First-principles data

[HSE06 on r2SCAN geometries] non-crystalline InGaZnO4 formed by cooling at 3 kelvin per picosecond, Ga atom (bonded to 4 O; 2.60 Å from the defect) at interstitial H (charge +1; as a hydroxyl; nearest metals Zn at 2.6 Å, Ga at 2.6 Å, Zn at 2.7 Å, In at 2.8 Å and In at 3.2 Å) (remark: such values missed their lab check; a learned potential made the glass; includes a lasting rearrangement of the glass): C_Q (e²qQ/h) of ⁷¹Ga = 13.9 MHz
[HSE06 on r2SCAN geometries] amorphous phase of In-Ga-Zn-O with 1:3:2 cation stoichiometry, Ga atom (bonded to 5 O; 3.55 Å from the defect) at an O vacancy (charge +2; the missing O was bonded to 2 In and 1 Zn; nearest metals In at 2.2 Å, In at 2.5 Å, Zn at 2.7 Å, Ga at 3.4 Å and Ga at 3.5 Å) (remark: such values missed their lab check; a learned potential made the glass; includes a lasting rearrangement of the glass; the sign means little, as η is near 1): C_Q (e²qQ/h) of ⁷¹Ga = -18.8 MHz
[LAK on r2SCAN geometries] amorphous phase of In-Ga-Zn-O with 1:4:1 cation stoichiometry, Ga atom (bonded to 5 O; 3.65 Å from the defect) at an O vacancy holding one H (charge -1; as H on metal; the missing O was bonded to 1 In and 2 Ga; nearest metals Ga at 1.5 Å, In at 1.6 Å, Ga at 2.3 Å, Ga at 3.3 Å and Zn at 3.6 Å) (remark: such values missed their lab check; a learned potential made the glass; metals trap two of the electrons, and in HSE06 such forms are almost never as stable as charge +1): C_Q (e²qQ/h) of ⁷¹Ga = 23.6 MHz
[HSE06 on r2SCAN geometries] amorphous phase of In-Ga-Zn-O with 1:3:6 cation stoichiometry, Ga atom (bonded to 4 O; 3.59 Å from the defect) at an O vacancy holding one H (charge +1; as H on metal; the missing O was bonded to 1 Ga and 3 Zn; nearest metals Ga at 1.7 Å, Zn at 2.1 Å, Zn at 2.4 Å, Zn at 2.8 Å and Zn at 3.3 Å) (remark: such values missed their lab check; a learned potential made the glass): C_Q (e²qQ/h) of ⁷¹Ga = -15.0 MHz